Calculated properties

bare Cu(111) surface, tetrakis(dimethylamido)hafnium adsorbed on a full inhibitor layer of 3-hexyne (bound by hexyne → C6H9* + ½ H2; 2.7 per nm²), less one molecule per cell,, A = 1.48 nm² per cell / r²SCAN+rVV10 / closest approach of the molecule's H to any surface Cu atom 2.39 angstrom / precursor Hf height above the top non-hydrogen atom of the undisturbed layer 2.4 angstrom / net Bader charge on the adsorbed molecule -0.01 e